DFT results

[PET-MAD-S 1.6 (machine-learned potential)] HfO8Zr3 [Pmm2], -1% uniaxial strain along [010]: cell volume per atom = 11.2 Å³ per atom
[optB88-vdW] Si4Ti2VZr [Cmmm]: cell volume per atom = 15.5 Å³ per atom
[optB88-vdW] STeW [P-6m2]: cell volume per atom = 22.4 Å³ per atom
[PET-OMAD-S (machine-learned potential)] GeTi2 [Fd-3m]: cell volume per atom = 17.5 Å³ per atom